According to PBE+D3(BJ), a neutral Te-on-Se antisite in Cd2SeTe in P3m1 (36-atom cell, from the pure elements) (remark: doubtful: it includes the strain energy of another functional's geometry) has a formation energy of 0.38 eV.

According to AM05, InGa2PAs2 in Imm2 has a calculated largest eigenvalue gap in the neighborhood of the Fermi level of 0.593 eV and a calculated HOMO-LUMO energy gap ΔE_HL of 0.593 eV.

At the DFT-PBEsol level, the (010) surface plane of YSc2AlN4 in Cm (7.9 Å thick) shows a surface energy of 2.64 J/m^2.

According to DFT (r2SCAN), In_{Ga} (9-fold site) in Ti5Ga4 in P6_3/mcm (site fraction 1/16) has an energy of substitution of 0.54 eV.

At the DFT-PBE level, Zn3SSe2 in P3m1 shows a unit-cell edge length a of 3.988 Å and a lattice parameter c of 9.775 Å.

According to DFT (LDA), MgZnCd8Se10 in Pm has a formation energy of -0.55 eV per atom.

According to MACE-MPA-0 (machine-learned potential), the (100) surface plane of NiPtGeSi in Pmn2_1 (3.6 Å thick) has a surface energy of 1.10 J/m^2.

At the PET-MAD-S 1.6 (machine-learned potential) level, ordered Sc0.6In0.4N in C2/m shows an atomic volume of 11.8 A^3/atom.

At the DFT-PBE level, KAgAlF5 in Pmmm shows a CBM effective mass of 0.66 m₀.

According to DFT-PBEsol, a neutral Li interstitial in cubic Y2O3 in Ia-3 (40-atom cell) has a calculated largest eigenvalue gap in the neighborhood of the Fermi level of 3.729 eV and a calculated HOMO-LUMO energy gap ΔE_HL of 0.000 eV. Experiment gives undoped Y2O3 (Ia-3) a band gap of 5.6 eV (approximate).

According to DFT-PBE, a two-dimensional crystal of FeS in P4/nmm (N = 3 layers) (remark: doubtful) has a density of electronic states g(E) within roughly 0.2 eV on either side of the Fermi level of 0.525 states/eV per atom.

According to DFT-PBEsol, Ni3Cu3Al2 in P-4m2 has a density of electronic states g(E) within roughly 0.4 eV on either side of the Fermi level of 0.382 states/eV per atom.

At the PBE+D3(BJ) level, a two-dimensional crystal of ordered SnS0.25Se1.75 in Pm (1 ML) shows a cleavage energy E_cl of 0.36 J/m^2.

At the DFT-PBE level, a film with its surfaces parallel to the (111) planes of Ag3In (ca. 10 Å thick) shows a density of electronic states g(E) within roughly 0.2 eV on either side of the Fermi level of 0.419 states/eV per atom.

At the DFT (r2SCAN) level, a neutral Si vacancy (site 3 of 7) in Ta2W2GeSi7 in Cm (36-atom cell) shows a density of electronic states g(E) within roughly 0.4 eV on either side of the Fermi level of 0.290 states/eV per atom.

According to DFT-PBEsol, NbMo2CN2 in P-6m2 has a unit-cell edge length a of 2.895 Å and a lattice parameter c of 8.449 Å.

At the DFT (r2SCAN) level, MnP-type NiGe shows a density of electronic states g(E) within roughly 0.4 eV on either side of the Fermi level of 0.308 states/eV per atom.

At the GFN1-xTB (tight binding) level, ordered Sn0.375Si0.625 in P-43m shows a polycrystalline longitudinal sound velocity of 5.142 km s⁻¹, a v_t (polycrystal) of 2.511 km s⁻¹ and a Debye temperature Θ_D from the average sound velocity of 285.0 K.

At the HSE06@PBE level, CdZnSeTe in P3m1 shows a calculated band-gap energy of 1.57 eV.

At the DFT-PBEsol level, neutral Al_{Co} in CoAl2 in P-3m1 (Al-rich environment, 27 atoms per supercell) shows a formation energy of -0.24 eV.

According to DFT (r2SCAN), the (110) surface of Fe2CoNi in Pmmm (4.0 Å film) has a total magnetic moment per atom of 2.12 μB/atom.

According to PET-OMat-S (machine-learned potential), the (010) surface plane of monoclinic ZrO2 (5.2 Å thick) has a surface energy of 2.15 J/m^2. As measured, ZrO2 (monoclinic, P21/c) has a mean surface energy of 2.9 J/m² (surface enthalpy, hydrated surface, averaged over facets, calorimetry on nanoparticles).

At the DFT-PBE level, V2CoNiGe2 in P-4m2 (remark: doubtful) shows a density of electronic states g(E) within roughly 0.4 eV on either side of the Fermi level of 0.720 states/eV per atom and a spin polarization around the Fermi energy of 58.85 %.

According to DFT-PBE, the (010) surface plane of InSc2BN4 in Cm (3.4 Å thick) (remark: doubtful: the cells may differ in a second way, such as a distortion that only some of them made, so their differences needn't come from the stated change) has an electron affinity χ of 3.42 eV.